Calculated properties

Formula, System, Functional, "R(H-O) in the transition-state geometry, new bond [Å]", "R(Cu-H) in the transition-state geometry, new bond [Å]", d(H–H) at the TS (bond cleaved) [Å], TS bond length of the shorter of the two Cu–O bonds that are cleaved [Å], "R(Cu-O) in the transition-state geometry, longer of the two bonds broken [Å]", Lower bound on the TS imaginary frequency [cm^-1]
α-cristobalite SiO2(101) with 4.9 single Si-OH groups per nm², "reaction O-Cu(hfac)* + H2 → O-CuH* + Hhfac (co-reactant's ligand exchange; following O-H* + Cu(hfac)2 → O-Cu(hfac)* + Hhfac; the grafted Cu is bonded to one O of the surface), periodic surface cell, 1.63 nm²", r²SCAN+rVV10, 1.29, 1.60, 0.95, 1.92, 2.99, 454